First-principles data

According to GGA-PBEsol, the (100) surface of palladium nickel germanide (PdNiGe$_{2}$) (No. 31) (film 3.5 angstroms in thickness) has a mean nearest-neighbour (NN) spacing of 2.441 Å, a film thickness measured between the outermost atomic centers of 2.692 Å and a minimum distance between any two atoms of 2.441 Å.

According to GGA-PBE, LaCuOS (100) (No. 129) (film 4.0 angstroms in thickness) has a mean nearest-neighbour (NN) spacing of 2.291 Å, a film thickness measured between the outermost atomic centers of 2.712 Å and a minimum distance between any two atoms of 2.277 Å.

At the GGA-PBEsol level, the (100) surface of potassium sulfide (K$_{2}$S$_{3}$) (No. 36) (film 7.1 angstroms in thickness) shows a mean nearest-neighbour (NN) spacing of 2.484 Å, a film thickness measured between the outermost atomic centers of 6.636 Å and a minimum distance between any two atoms of 2.062 Å.

At the GGA-PBEsol level, ordered Ta$_{0.5}$Nb$_{0.5}$ (110) (No. 221) (film 11.6 angstroms in thickness) shows a mean nearest-neighbour (NN) spacing of 2.776 Å, a film thickness measured between the outermost atomic centers of 9.117 Å and a minimum distance between any two atoms of 2.746 Å.

At the GGA-PBE level, HgAs$_{2}$O$_{6}$ (11-20) (No. 162) (film 5.0 angstroms in thickness) shows a mean nearest-neighbour (NN) spacing of 1.809 Å, a film thickness measured between the outermost atomic centers of 4.011 Å and a minimum distance between any two atoms of 1.743 Å.

At the PBE+D3(BJ) level, an atomically thin sheet of palladium tantalum niobium selenide (PdTaNbSe$_{6}$) (No. 8) (2 layers thick) shows a mean nearest-neighbour (NN) spacing of 2.532 Å, a distance between the outermost atomic planes of 10.00 Å and a mean interlayer distance of 6.082 Å.

According to GGA-PBE, C40 NbSi$_{2}$ (0001) (film 4.4 angstroms in thickness) has a mean nearest-neighbour (NN) spacing of 2.585 Å, a film thickness measured between the outermost atomic centers of 2.307 Å and a minimum distance between any two atoms of 2.585 Å.

At the GGA-PBE level, WC-type MoP (11-20) (film 6.5 angstroms in thickness) shows a mean nearest-neighbour (NN) spacing of 2.412 Å, a film thickness measured between the outermost atomic centers of 5.123 Å and a minimum distance between any two atoms of 2.377 Å.

At the r²SCAN+D3(BJ) level, an atomically thin sheet of HfPt$_{3}$S$_{3}$Se$_{5}$ (No. 6) (1-layer) shows a mean nearest-neighbour (NN) spacing of 2.460 Å, a distance between the outermost atomic planes of 3.055 Å, a lattice parameter a of 3.649 Å and a lattice constant b of 12.32 Å.

At the GGA-PBE level, a (001) film of Cu2Sb (about 12 Å thick, with Sn for the outermost Sb) shows a mean nearest-neighbour (NN) spacing of 2.615 Å, a distance between the outermost atomic planes of 10.14 Å and a minimum distance d$_{min}$ from a substitution site to any atom in the rest of the slab of 2.826 Å.

At the GGA-PBE level, monoclinic Ba$_{2}$BiTaO$_{6}$ (010) (film 9.1 angstroms in thickness) shows a mean nearest-neighbour (NN) spacing of 2.149 Å, a film thickness measured between the outermost atomic centers of 8.530 Å and a minimum distance between any two atoms of 1.874 Å.

At the r²SCAN level, Sr$_{2}$HfSiO$_{6}$ (110) (No. 225) (film 10.9 angstroms in thickness) shows a mean nearest-neighbour (NN) spacing of 1.967 Å, a film thickness measured between the outermost atomic centers of 10.67 Å and a minimum distance between any two atoms of 1.632 Å.

At the GGA-PBE level, intermetallic Ir$_{2}$GaPb (11-20) (No. 187) (film 5.9 angstroms in thickness) shows a mean nearest-neighbour (NN) spacing of 2.584 Å, a film thickness measured between the outermost atomic centers of 4.393 Å and a minimum distance between any two atoms of 2.513 Å.

According to r²SCAN, wurtzite InSb (11-20) (film 9.4 angstroms in thickness) has a mean nearest-neighbour (NN) spacing of 2.816 Å, a film thickness measured between the outermost atomic centers of 7.476 Å and a minimum distance between any two atoms of 2.800 Å.

According to PBE+D3(BJ), an atomically thin sheet of scandium telluride (Sc$_{2}$Te$_{3}$) (No. 166) (2 layers thick) has a mean nearest-neighbour (NN) spacing of 2.861 Å, a distance between the outermost atomic planes of 16.87 Å and a mean interlayer distance of 9.961 Å.

At the GGA-PBE level, B2 NiAl (110) (No. 221) (film 10.2 angstroms in thickness) shows a mean nearest-neighbour (NN) spacing of 2.464 Å, a film thickness measured between the outermost atomic centers of 8.314 Å and a minimum distance between any two atoms of 2.420 Å.